Computed values

Crystal; Case; Method; Remark; Result
O vacancy decorated with NH near the interface of amorphous HfO₂ on amorphous In₂O₃; a-HfO₂ side of interface 1, d = 5.4 Å; hybrid DFT (HSE06); "one site in one model; a nearby site is lower; a lower state of another sort isn't counted; a lower structure may be missing; the passivant doesn't stay bonded at the defect; includes a wider rearrangement of the stack; not checked against measurements"; "passivation energy E_pass with N₂ and H₂ molecules as atom reservoirs, negative for exothermic, at mid-gap EF of amorphous In₂O₃ -0.11 eV; passivation reaction energy ΔE (reactant NH₃, product H₂, negative if exothermic), EF at amorphous In₂O₃ midgap 1.00 eV"
regular Si-Si bond with added NH near the interface of SiO2 on Si(001) (model 2); 1.9 angstroms inside the silicon from interface 1; DFT (r2SCAN); "one site in one model; a lower structure may be missing; not checked against measurements"; "passivation reaction energy (negative if exothermic) exchanging atoms with N2 molecules and H2 molecules (Fermi level at mid-gap of Si) -1.92 eV; passivation reaction energy (negative if exothermic) from NH3, releasing H2 (Fermi level at mid-gap of Si) -0.93 eV"
O vacancy decorated with NH near the interface of amorphous SiO₂ on amorphous InGaZnO₄; a-InGaZnO₄ side of interface 1, d = 6.4 Å; HISS; "one site in one model; a nearby site is lower; a lower state of another sort isn't counted; a lower structure may be missing; the passivant doesn't stay bonded at the defect; includes a wider rearrangement of the stack; an unsure charge correction; not checked against measurements"; "passivation energy E_pass with N₂ and H₂ molecules as atom reservoirs, negative for exothermic, at mid-gap EF of amorphous InGaZnO₄ -0.31 eV; passivation reaction energy ΔE (reactant NH₃, product H₂, negative if exothermic), EF at amorphous InGaZnO₄ midgap 0.92 eV"
Si dangling bond (backed by three O) with added NH2 near the interface of SiO2 on the polar faces of 4H-SiC; depth 4.6 Å in a-SiO₂ from interface 1, on Si-face 4H-SiC (0001); HISS; "one site in one model; the site was built around H, so may be tight; a lower structure may be missing; not checked against measurements"; "passivation reaction energy (negative if exothermic) exchanging atoms with N2 molecules and H2 molecules (Fermi level at mid-gap of 4H-SiC) -3.05 eV; passivation reaction energy (negative if exothermic) from NH3, releasing 1/2 H2 (Fermi level at mid-gap of 4H-SiC) -1.83 eV"
O vacancy decorated with NH near the interface of amorphous Al₂O₃ on amorphous InGaZnO₄; a-Al₂O₃ side of interface 1, d = 2.0 Å; hybrid DFT (HSE06); "one site in one model; a lower structure may be missing; includes a wider rearrangement of the stack; not checked against measurements"; "passivation energy E_pass with N₂ and H₂ molecules as atom reservoirs, negative for exothermic, at mid-gap EF of amorphous InGaZnO₄ 0.59 eV; passivation reaction energy ΔE (reactant NH₃, product H₂, negative if exothermic), EF at amorphous InGaZnO₄ midgap 1.71 eV"